Simulation summary

We ran r2SCAN+U on Co2Sr2Cs2O7 in P-31m, #162 and found that its calculated smallest direct band-gap energy Eg,dir is 1.97 eV.

We ran r2SCAN+rVV10 on ordered Cs0.5Rb0.5Cl in Fm-3m, #225 and found that its crystal density is 3.77 g/cc, its energy above the convex hull of competing phases is 13 meV atom⁻¹ and its cohesive energy Ec is 3.36 eV/atom.

We ran r2SCAN+rVV10 on NaF·3H2O in Imm2 and found that its crystal density is 1.81 g/cc, its energy above the convex hull of competing phases is 31 meV atom⁻¹ and its cohesive energy Ec is 3.62 eV/atom.

We ran r²SCAN on KScW2O8 (potassium scandium tungstate) in P-3m1, #164 and found that its ΔEf is -2.7 eV/atom.

We ran PBEsol+DMFT at 600 K on Ca4Fe3TaO12 in P-1 (double counting: following, kelvin: 600) and found that its magnetic-ion contribution to the states at the poorer edge of that gap is 6 %.

We ran HSE on AlLuF6 in Imma, #74 and found that its calculated E_gap is 9.4 eV.

When Mg2Co in I4/mcm is calculated with GGA-PBE, the calculated E_gap is 0.0 eV.

When VTi3O8 in Cmmm, #65 is calculated with r²SCAN, the ΔEf is -3.1 eV/atom.